DFT results

r2SCAN run on Ba3Rh2Sn3 (space group Cmcm), 119Sn Mössbauer spectrum finished: mean isomer shift δ with respect to CaSnO3 or SnO2 = 1.96 mm/s
r2SCAN run on ordered PdSn0.75Si0.25 (space group Pm, #6), 119Sn Mössbauer spectrum finished: mean isomer shift δ with respect to CaSnO3 or SnO2 = 1.97 mm/s